DFT results

| Crystal | System | Theory | Remark | Infrared intensity lost (per cell, as that of one line of the same height) [km/mol] |
|---|---|---|---|---|
| α-cristobalite SiO2(101) with 4.9 single silanols per nm² | loss peak (mostly the O-H stretch of weakly hydrogen-bonded OH bonded to Si; the lower in wavenumber of 2 such) in the infrared difference spectrum (after less before, reacting groups only, field normal to the surface, 20 cm-1 line width) of the step Ru(chd)(CO)3 → Ru(chd)(CO)2* + CO (chd = 1,3-cyclohexadiene), 1.6 nm² cell | r2SCAN+rVV10 | not checked against measurements; the product may have lower forms | 18 |